[transition-state theory on rev-vdW-DF2//r2SCAN+rVV10 (no better than guessing on published processes)] amorphous WO3 with 4.1 OH per nm² (a model of tungsten's native oxide) versus amorphous SiO2 with 4.1 OH per nm², initial uptake of bis(acetylacetonato)dicarbonylruthenium with no inhibitor, precursor at 10 Pa (remark: this method missed its lab check on sticking probabilities; first steps on ideal surfaces, not a film's selectivity; one patch of a glass that a learned potential made; the slab has a lower form; this approach missed its lab check on selectivity; uptake on SiO2 is rough; uptake on oxidised W may be too high): log10 of the uptake rate ratio, surface-oxidized W versus SiO2, 250 °C = 4.6, log10 of the uptake rate ratio, surface-oxidized W versus SiO2, 350 °C = 3.1